Computed values

crystal & symmetry & system & measured & method & remark & result \\
\hline
ZrAl3 & I4/mmm & (001) surface, outer planes as cut: Al/Zr/Al2/Zr at depths of 0.0/0.1/2.2/4.2 Å, axes: 4.0 × 4.0 × 17.3 Å & ZrAl3 (phase not stated): work function = 3.31 eV (1400 K, approximate) & rev-vdW-DF2 & not checked against measurements & work function 4.27 eV \\
CF$_{2}$ on the (0001) surface of ruthenium & - & - & - & rev-vdW-DF2 & - & shortest bond from adsorbate C to surface Ru 2.07 Å; longest F-C bond length within the adsorbate 1.44 Å \\
β-Ga2O3 & C2/m & Sb on Ga's site, on the 4i site with 6 O neighbours at a mean 2.00 Å & - & DD-RSH-CAM & - & distance from the Sb atom to its nearest neighbour, O (charge +2) 1.95 Å; displacement of the Sb atom from the lattice site (charge +2) 0.04 Å; distance from the Sb atom to its nearest neighbour, O (charge 0) 2.18 Å; displacement of the Sb atom from the lattice site (charge 0) 0.10 Å \\
gas-phase ion-pair formation e⁻ + nPr → C2H5⁺ + CH2⁻ + e⁻ & - & parent molecule: propyl radical & - & CCSD(T)//ωB97X-D3(BJ) & not checked against measurements & thermochemical threshold energy at 0 K 11.60 eV \\
non-crystalline SiO$_{2}$ with 4.1 surface OH groups per square nanometer & - & reaction O-[C4H12NSi]* + Hf(MeCp)2Me2 → O-Hf(MeCp)2Me* + [C4H12NSi]Me (Hf(MeCp)2Me2 = dimethylbis(methylcyclopentadienyl)hafnium) at a full inhibitor layer of bis(dimethylamino)dimethylsilane (bound by SiMe2(NMe2)2 + H* → SiC4H12N* + C2H7N; 2.1 per nm²), 1.45 nm² cell & - & HSE06-D3(BJ)//r2SCAN+rVV10 & not checked against measurements; a higher saddle may lie on the way; from a constrained structure, not a true saddle; one patch of a glass that a learned potential made; the slab has a lower form & transition-state energy (relative to the separated reactants) 1.83 eV; activation barrier (from the adsorbed state) 2.80 eV \\
wz-CoO(0001) with 5.7 bridging OH nm⁻², as a model of the native oxide on cobalt & - & reaction Ru(EtCp)2 → C14H17Ru* + H* (by C-H scission, and then H2O leaves to the gas; Ru(EtCp)2 = bis(ethylcyclopentadienyl)ruthenium) at a full inhibitor layer of acetylacetone (enol) (bound by Hacac + OH* → C5H7O2* + H2O; 2.8 per nm²), less one molecule per cell,, 1.40 nm² cell, gas at 10 Pa & - & transition-state theory on rev-vdW-DF2//r2SCAN+rVV10 & not checked against measurements; an unconfirmed saddle; this method nearly closes the oxide's gap; with estimated vibrations & Arrhenius activation energy of the reaction from the adsorbed state (250 °C) 1.12 eV; log10 of the rate constant of the reaction from the adsorbed state in s⁻¹ (250 °C) 2.1; log10 of the reverse rate constant in s⁻¹ (250 °C) 12.1; log10 of the reaction probability per collision (250 °C) -11.3 \\
an O vacancy with added S near the interface of amorphous Al2O3 on amorphous InGaZnO4 & - & 0.2 Å into the amorphous InGaZnO4 from interface 1 & - & hybrid DFT (HSE06) & one site in one model; one charge is only metastable; the glass itself may hold the carrier; this method missed its lab check & transition level above valence band of amorphous InGaZnO4 (+2/+1) 2.77 eV \\
the gas-phase ion-pair formation e⁻ + PhCN → Ph⁺ + CN⁻ + e⁻ & - & parent molecule: benzonitrile & - & r2SCAN-D4//ωB97X-D3(BJ) & not checked against measurements & thermochemical threshold energy at 0 K 10.05 eV \\
fifth transition state in the aqueous cleavage of the Si-O bond of Si(NH2)3-OSiH3 (a cluster model of silicon oxynitride) by water (helped by H3PO4) & - & 3 further explicit waters, etchant at 1 mol/L, associative path; at this point: Si-O forms and H transfer & - & ωB97M-V/SMD//B3LYP-D4 & - & Si-O Wiberg bond order (bond to the leaving group) 0.70; intrinsic atomic orbital charge on the central Si 1.81 e; intrinsic atomic orbital charge on the leaving O -1.02 e; Si-O Wiberg bond order (forming bond) 0.08 \\
the gas-phase dissociative ionization e⁻ + CH2(SiMe3)2 → (CH3)3SiCHSi(CH3)3⁺ (rearranged) + H + 2 e⁻ & - & parent molecule: bis(trimethylsilyl)methane & - & r2SCAN-D4//ωB97X-D3(BJ) & not checked against measurements & thermochemical threshold energy at 0 K 10.12 eV \\
amorphous oxide with a metal composition of In:Ga:Zn = 4:1:1 & - & O atom (bonded to 2 In and 1 Ga; 2.48 Å from the defect) at an O vacancy holding one H (charge +1; as H on metal; the missing O was bonded to 2 In, 1 Ga and 1 Zn; nearest metals Ga at 2.0 Å, Zn at 2.2 Å, In at 2.4 Å, In at 2.6 Å and In at 2.8 Å) & - & DFT (r2SCAN) & such values missed their lab check; a learned potential made the glass & quadrupole coupling C_Q of ¹⁷O 5.82 MHz; field-gradient asymmetry η 0.23 \\
the gas-phase reaction PH3 + H2O → PH2(OH) + H2 & - & - & - & ωB97M(2)//PBE0-D3(BJ) & not checked against measurements & reaction enthalpy at 298 K 32.1 kJ/mol \\